Simulation summary

gas-phase dissociative ionization e⁻ + ScCl2(NHMe) → ScCl2⁺ + NHMe + 2 e⁻ by r2SCAN-D4//ωB97X-D3(BJ) (remark: not checked against measurements) => thermochemical threshold at 0 K 10.97 eV
gas-phase dissociation InMe(NH2)2⁺ → InMe(NH2) + NH2⁺ by ωB97M-V//ωB97X-D3(BJ) (remark: not checked against measurements; a structure keeps a stray imaginary mode) => fragmentation energy at 0 K 6.11 eV
W/Cu(111) (single adatom, 3% biaxial tensile strain) by PBEsol (remark: not checked against measurements) => minimum activation energy for surface diffusion by hopping 0.026 eV
layered hexagonal (held flat) GaN with La on 33.3% of the cation sites, clamped to the wurtzite phase's (0001) plane at +1% biaxial strain, one quasi-random Ga32La16N48 cell by r2SCAN+rVV10 => effective number of nearest neighbors of Ga 3.3, mean interatomic distance from Ga to its bonded neighbors 1.920 Å, effective number of nearest neighbors of La 4.0, mean interatomic distance from La to its bonded neighbors 2.393 Å, effective number of nearest neighbors of N 2.5, mean interatomic distance from N to its bonded neighbors 1.937 Å
gas-phase ion-pair formation e⁻ + SnMe2(vinyl) → SnMe2⁺ + C2H3⁻ + e⁻ by ωB97M-V//ωB97X-D3(BJ) (remark: not checked against measurements) => thermochemical threshold at 0 K 8.97 eV
α-quartz SiO<sub>2</sub>(0001) with an initial geminal silanol density of 9.7 OH nm⁻², following HF adsorption at 2.8 nm⁻², 1.44 nm² supercell by r2SCAN+rVV10 => mean Bader charge of added H bonded to 1 O 0.62 e, r(H-O), average bond length for added H atoms bonded to 1 O 0.973 Å
the reaction Ti(CH3)Cl3(g) + 4 SiH2I2(g) → TiSi2(s) + 3/2 SiCl2(g) + 1/2 SiI2(g) + CH4(g) + 7 HI(g) by ωB97M-V with measured sublimation enthalpies and rev-vdW-DF2's formation energy of the solid (remark: this method missed its lab check) => enthalpy of reaction at 298 K 5.03 eV
CH<sub>3</sub>N adsorbed on the N/Ti termination of TiN(100) by rev-vdW-DF2 => shortest interfacial N–Ti bond, adsorbate N to surface Ti 1.72 Å, r(C–H) within the adsorbate 1.11 Å, r(C–N) within the adsorbate 1.42 Å
vapor-phase conversion of MoF<sub>6</sub> and AlI<sub>3</sub> into MoF<sub>5</sub>I and AlFI<sub>2</sub> by exchange of ligands by ωB97M-V//ωB97X-D3(BJ) (ωB97X-V for some structures) => Eckart tunneling correction factor for the highest transition state at 100 °C 1, Eckart tunneling correction factor for the highest transition state at 200 °C 1, Eckart tunneling correction factor for the highest transition state at 300 °C 1, Eckart tunneling correction factor for the highest transition state at 400 °C 1
cyclo[C(CH(CH<sub>2</sub>)<sub>2</sub>)CHCC(CH<sub>3</sub>)(O)CHCH](ads) + O(ads) → cyclo[C(CH(CH<sub>2</sub>)<sub>2</sub>)CCHC(CH<sub>3</sub>)(O)CCH](ads) + OH(ads) on Ru(10-15) by RPBE//rev-vdW-DF2 => ΔE‡ from the separately adsorbed reactants 1.48 eV
formation of a rearranged CoH<sub>2</sub>⁺ ion via e⁻ + CoH<sub>2</sub>F → CoH<sub>2</sub>⁺ + F + 2e⁻ in the gas phase by PBE0-D3(BJ)//ωB97X-D3(BJ) (remark: not checked against measurements; a ground state's spin is unsure; a species has a lower, rearranged form) => thermochemical threshold at 0 K 10.42 eV
reaction Si<sub>3</sub>H<sub>8</sub>* + F* → SiH<sub>3</sub>SiH<sub>2</sub>SiH<sub>2</sub>* + HF* on Si-terminated TaSi<sub>2</sub>(10-12) by rev-vdW-DF2 (remark: this method missed its lab check; a lower path, on which other bonds change too, may exist; only an estimate, as no saddle converged) => ΔE‡ from the separately adsorbed reactants 1.85 eV